We ran r2SCAN+rVV10 on rhombohedral Bi$_{2}$Po$_{2}$Se (R$\bar{3}$m) and found that its electron density of states mass is 0.053 m_e, its effective density of conduction states at 300 K is 3.1e+17 per cm³, its distance to the next conduction band is 0.91 eV, its hole mass is 0.12 m_e, its hole density of states mass is 0.11 m_e and its effective density of valence states at 300 K is 8.7e+17 per cm³.